At the EAM (force field) level, ZrNi5 (space group Cmmm, #65) shows a V/N of 12.0 A^3/atom.

According to HSE06 hybrid DFT, Zn2Sn2As3Sb (space group C2) has a computed direct band gap of 0.448 eV.

At the DFT-LDA level, LaHg3Al (space group I4mm) shows a formation enthalpy of -0.49 eV atom⁻¹.

At the HSE12s level, FeCd2Ag (space group P4/mmm, #123) (+1% equibiaxial strain in (001)) shows a computed E_g of 0.00 eV.

At the PET-OMAD-S (machine-learned potential) level, BeAg2PbTe4 (space group I-42m) shows a formation enthalpy of -0.07 eV atom⁻¹.

At the r2SCAN meta-GGA level, TaVMn (space group Imma, #74) shows a lowest q = 0 optical phonon frequency ν_opt (minus sign if imaginary) of 146.1 cm^-1.

At the MACE-MPA-0 (machine-learned potential) level, AgHg2BSe4 (space group I-4, #82) (-1.6% equibiaxial strain in (001)) shows an E_strain of 1.769 meV atom⁻¹ and a ⟨σ_∥⟩ (tension positive) of -0.723 GPa.

According to HSE12s+SOC, ZrAuZn4 (space group P6/mmm) (+1.6% biaxial strain in the (11-20) plane) has a mean density of states in a window of roughly ±0.2 eV centred on E_F of 0.377 states/eV per atom.